r2SCAN+rVV10 run on 12.5 cat.% Si-doped HfO2 in the antipolar o-phase (Pbca) with the dopant atoms progressively filling adjoining cation layers perpendicular to the b direction of the ferroelectric cell, Hf28Si4O64 supercell, cell shape and volume relaxed to zero stress (remark: not checked against measurements; the monoclinic phase is strongly distorted) finished: energy relative to the monoclinic phase = 123.4 meV per formula unit
r2SCAN+rVV10 run on antipolar o-Hf0.5Zr0.5O2 (Pbca) with Sn substituted at 37.5% of the cation sites, zero stress, one Sn12Hf10Zr10O64 special quasirandom structure (SQS) (remark: not checked against measurements; the monoclinic phase is strongly distorted) finished: energy relative to the monoclinic phase = 46.8 meV per formula unit
LDA run on Ge-doped tetragonal Hf0.5Zr0.5O2 (P42/nmc) with 25% of the cation sites substituted, zero stress, one Hf12Zr12Ge8O64 special quasirandom structure (SQS) (remark: the same calculation in r2SCAN+rVV10 missed its lab check; the monoclinic phase is strongly distorted; the tetragonal cell is distorted, and is tetragonal only on average) finished: energy relative to the monoclinic phase = -6.3 meV per formula unit
HSE06 on r2SCAN+rVV10 geometries run on t-Hf0.5Zr0.5O2 (space group P42/nmc) with 12.5% P on the cation sublattice and 3.12% compensating cation vacancies per cation site, zero stress, one Zr14Hf13P4O64 special quasirandom structure (SQS) (remark: the same calculation in r2SCAN+rVV10 missed its lab check; the tetragonal cell is distorted, and is tetragonal only on average) finished: energy relative to the monoclinic phase = -43.8 meV per formula unit
r2SCAN+rVV10 run on antipolar o-Hf0.5Zr0.5O2 (Pbca) with Ti substituted at 37.5% of the cation sites, zero stress, one Ti12Hf10Zr10O64 special quasirandom structure (SQS) (remark: not checked against measurements) finished: energy relative to the monoclinic phase = 62.1 meV per formula unit
r2SCAN+rVV10 run on Ti-doped tetragonal ZrO2 (P42/nmc) with 37.5% of the cation sites substituted, zero stress, one Zr20Ti12O64 special quasirandom structure (SQS) (remark: this method missed its lab check; the tetragonal cell is distorted, and is tetragonal only on average) finished: energy relative to the monoclinic phase = 25.2 meV per formula unit
PBEsol run on ZrO2 in the tetragonal P42/nmc structure with La replacing 18.8% of the cations, charge-balanced by vacancies on 4.69% of the O sites, zero stress, one Zr26La6O61 special quasirandom structure (SQS) (remark: the same calculation in r2SCAN+rVV10 missed its lab check; the tetragonal cell is distorted, and is tetragonal only on average; nearer to cubic than to tetragonal) finished: energy relative to the monoclinic phase = -88.0 meV per formula unit
LDA run on germanium-doped tetragonal ZrO2 (P42/nmc) at 12.5% cation substitution, dopants stacked in consecutive adjacent cation planes normal to the polar structure's b axis, Zr28Ge4O64 supercell, cell shape and volume relaxed to zero stress (remark: the same calculation in r2SCAN+rVV10 missed its lab check; the monoclinic phase is strongly distorted) finished: energy relative to the monoclinic phase = -35.2 meV per formula unit
PBEsol run on (Y, P)-codoped t-Hf0.5Zr0.5O2 (P42/nmc) with dopants on 9.38% and 9.38% of cation sites, respectively, zero stress, one Hf13Zr13Y3P3O64 special quasirandom structure (SQS) (remark: the same calculation in r2SCAN+rVV10 missed its lab check; a more distorted form of the stress-free monoclinic phase is lower; the tetragonal cell is distorted, and is tetragonal only on average) finished: energy relative to the monoclinic phase = -107.0 meV per formula unit
HSE06 on r2SCAN+rVV10 geometries run on HfO2 in the orthorhombic Pbcn structure with 37.5% Ti substitution on the cation sublattice, zero stress, one Hf20Ti12O64 special quasirandom structure (SQS) (remark: not checked against measurements) finished: energy relative to the monoclinic phase = -17.2 meV per formula unit
LDA run on antipolar orthorhombic (Pbca) ZrO2 with Si on 12.5% of the cation sites, with the dopants clustered on neighbouring sites, Zr28Si4O64 supercell, cell shape and volume relaxed to zero stress (remark: not checked against measurements; the monoclinic phase is strongly distorted) finished: energy relative to the monoclinic phase = 68.2 meV per formula unit
LDA run on Sn-doped tetragonal HfO2 (P42/nmc) with 37.5% of the cation sites substituted, zero stress, one Hf20Sn12O64 special quasirandom structure (SQS) (remark: the same calculation in r2SCAN+rVV10 missed its lab check; the monoclinic phase is strongly distorted; the tetragonal cell is distorted, and is tetragonal only on average) finished: energy relative to the monoclinic phase = 52.6 meV per formula unit
PBEsol run on Si-doped tetragonal ZrO2 (P42/nmc) with 18.8% of the cation sites substituted, zero stress, one Zr26Si6O64 special quasirandom structure (SQS) (remark: the same calculation in r2SCAN+rVV10 missed its lab check; the monoclinic phase is strongly distorted; a more distorted form of the stress-free monoclinic phase is lower; the tetragonal cell is distorted, and is tetragonal only on average) finished: energy relative to the monoclinic phase = -38.0 meV per formula unit
r2SCAN+rVV10 run on (Al, P)-codoped t-Hf0.5Zr0.5O2 (P42/nmc) with dopants on 9.38% and 9.38% of cation sites, respectively, zero stress, one Hf13Zr13Al3P3O64 special quasirandom structure (SQS) (remark: this method missed its lab check; the tetragonal cell is distorted, and is tetragonal only on average) finished: energy relative to the monoclinic phase = -83.6 meV per formula unit
LDA run on (Ga, Nb)-codoped t-ZrO2 (P42/nmc) with dopants on 12.5% and 12.5% of cation sites, respectively, zero stress, one Zr24Ga4Nb4O64 special quasirandom structure (SQS) (remark: the same calculation in r2SCAN+rVV10 missed its lab check; the tetragonal cell is distorted, and is tetragonal only on average) finished: energy relative to the monoclinic phase = 15.0 meV per formula unit
r2SCAN+rVV10 run on Sn-doped tetragonal ZrO2 (P42/nmc) with 37.5% of the cation sites substituted, zero stress, one Zr20Sn12O64 special quasirandom structure (SQS) (remark: this method missed its lab check; the monoclinic phase is strongly distorted) finished: energy relative to the monoclinic phase = 42.3 meV per formula unit
HSE06 on r2SCAN+rVV10 geometries run on antipolar o-HfO2 (Pbca) with C substituted at 12.5% of the cation sites, zero stress, one Hf28C4O64 special quasirandom structure (SQS) (remark: not checked against measurements) finished: energy relative to the monoclinic phase = 102.0 meV per formula unit
HSE06 on r2SCAN+rVV10 geometries run on Si-doped tetragonal ZrO2 (P42/nmc) with 12.5% of the cation sites substituted, zero stress, one Zr28Si4O64 special quasirandom structure (SQS) (remark: the same calculation in r2SCAN+rVV10 missed its lab check; the monoclinic phase is strongly distorted; a more distorted form of the stress-free monoclinic phase is lower; the tetragonal cell is distorted, and is tetragonal only on average) finished: energy relative to the monoclinic phase = -49.2 meV per formula unit
HSE06 on r2SCAN+rVV10 geometries run on vacancy-compensated Nd-doped ZrO2 in the antipolar Pbca structure, 18.8% Nd on cation sites, 4.69% V_O on O sites, zero stress, one Zr26Nd6O61 special quasirandom structure (SQS) (remark: not checked against measurements) finished: energy relative to the monoclinic phase = 14.8 meV per formula unit
r2SCAN run on Hf0.5Zr0.5O2 in the orthorhombic Pbcn structure with 18.8% Si substitution on the cation sublattice, zero stress, one Hf13Zr13Si6O64 special quasirandom structure (SQS) (remark: not checked against measurements; the monoclinic phase is strongly distorted) finished: energy relative to the monoclinic phase = 48.8 meV per formula unit